First-principles data

## amorphous In-Ga oxide (In:Ga = 2:1), Ga atom (bonded to 5 O; 3.68 Å from the defect) at an O vacancy holding two H (charge 0; as two H on metals; the missing O was bonded to 2 In and 2 Ga; nearest metals Ga at 2.0 Å, Ga at 2.0 Å, In at 2.6 Å, In at 2.6 Å and Ga at 3.5 Å)
DFT (r2SCAN) results
remark: such values missed their lab check; a learned potential made the glass
C_Q(⁷¹Ga): 26.0 MHz
EFG asymmetry parameter η: 0.53

## bare Cu2O(111), C atom (in C2F3O2; bonded to 2 O and C) of reacted CF3COOH (split into C2F3O2 (on Cu) and H (on O)), coverage 0.81 per nm²
r2SCAN on r2SCAN+rVV10 geometries results
remark: another termination may be more stable; the surface is metastable, as it has a lower form; includes a rearrangement of the slab; other products may be lower; less sure, as electrons probably drifted into a level that the hole pulls down
final-state Bader charge of C, including the core-hole charge: 0.55 e
number of electrons gained by the adsorbate on core-hole formation from Bader analysis, which overestimates the charge transfer: 0.52

## reaction MoH2Cp2* → MoHCp2* + H* on Mo(110) precovered with 4.6 NH per nm², slab area 1.75 × 10⁻¹⁴ cm² per cell
RPBE//rev-vdW-DF2 results
transition-state energy relative to the gas-phase reactant: -1.52 eV
difference in gas-referenced transition-state energy between the covered and clean surfaces (covered − clean): 0.67 eV

## baddeleyite-type HfO2, Ni interstitial defect (Ni_{i}), total magnetic moment 1 μB for q = +3 and 0 μB for q = +2
DFT (r2SCAN) results
remark: such energies were too low in their lab check
classical (Franck-Condon) emission energy for radiative electron capture at charge +3: 3.59 eV

## bare Ta(110), surface Ta atom (bonded to H and 10 Ta, and to C and Ga of the adsorbate; 0.1 Å above the adsorbate-free surface's top heavy atom) beside reacted GaMe3 (split into CH3Ga (on Ta) and 2 × CH3 (on Ta)), coverage 0.81 per nm²
PBEsol ΔSCF on r2SCAN+rVV10 geometries results
remark: its lab check passed, but had no case like this; other products may be lower
Ta 4f7/2 core-level binding energy (CLBE, Fermi-level reference, aligned to one measured peak): 21.94 eV
Ta 4f7/2 chemical shift referenced to the substrate's own Ta 4f7/2 line: 0.38 eV

## ordered Mg0.25Zn0.75Se [P-43m], W replacing Zn (W_{Zn}), ordered compound, μi set to the pure elements
r2SCAN with HSE06 band edges results
remark: not checked against measurements
E_form (EF at midgap): 4.06 eV
preferred defect charge q with the electron chemical potential at mid-gap: 2 e

## cassiterite (SnO2), N-In pair (N_{O}–In_{Sn}), charge +3, spin 1/2, about C1 symmetry, nucleus: Sn with 6 O at 2.01 to 2.16 Å, 3.18 Å from the atom with the most spin
hybrid DFT (HSE06) results
N↑ − N↓ in the atom's Voronoi cell: 0.000 electrons
site-projected net spin of s character (PAW sphere): -0.001 electrons
PAW-sphere p spin population of the atom: -0.001 electrons
f-projected spin magnetization within the atom's PAW sphere: 0.001 electrons

## amorphous Ga-Zn oxide (Ga:Zn = 1:2), Zn atom (bonded to 4 O; 2.96 Å from the defect) at interstitial H (charge -1; as H on metal; nearest metals Zn at 1.7 Å, Zn at 1.8 Å, Zn at 2.7 Å, Zn at 3.0 Å and Zn at 3.3 Å)
HSE06 on r2SCAN geometries results
remark: such values missed their lab check; a learned potential made the glass; usually not the lowest form at this charge; includes a lasting rearrangement of the glass
C_Q(⁶⁷Zn): 34.6 MHz

## NiF2(110), reaction Ni* + 2 F* + TMEDA(g) → Ni vacancy + NiF2(TMEDA)(g) (TMEDA = tetramethylethylenediamine) at a top Ni atom (originally bonded to 5 F), 1.20 nm² cell
RPBE//r2SCAN+rVV10 results
remark: not checked against measurements; another spin state is close in energy
energy of the overall reaction per atom removed: 1.46 eV

## PtSi [Pnma], MnP-type phase, lattice parameters b < a < c, shear deformation in the (010)[001] system with relaxation of the other stresses
DFT (PBEsol) results
remark: in r2SCAN the structure is unstable, or nearly so, even before it's strained
true stress in shear at 17.5% strain: 10.5 GPa
true stress in shear at 18.4% strain: 10.3 GPa
true stress in shear at 19.2% strain: 9.13 GPa
true stress in shear at 21% strain: 8.20 GPa

## AlN(10-10) slab with a single H adsorbed on every top-layer N and a single OH on every top-layer Al, band of the N-H stretch of hydrogen-bonded NH bonded to three Al (one mode per cell) at the reacting site after the step O-H* + HfCl4 → O-HfCl3* + HCl, computational cell 0.9 nm² in area
r2SCAN+rVV10 results
remark: not checked against measurements; the product may have lower forms
integrated IR absorption intensity per cell, polarised along the surface normal: 28 km/mol

## RhAl [Pm-3m], Y impurity, chemical-potential range limited by precipitation of the pure elements or by vacancies forming spontaneously, without other compounds as competing phases
RPBE on r2SCAN geometries results
remark: the same calculation in r2SCAN missed its lab check; this route is in doubt
equilibrium activation energy Q for diffusion via Al vacancies in the Rh-rich limit, measured from its lowest-energy site: 1.70 eV
Al-rich equilibrium activation enthalpy of diffusion via V_Al, with its most stable site as the zero of energy: 3.28 eV